DFT results

Calculations on amorphous indium-tantalum oxide with a cation ratio of In:Ta = 5:1 with HISS (remark: a learned potential made the glass; not checked against measurements; larger cells give narrower gaps) yield a calculated bandgap with tail states included of 3.53 eV.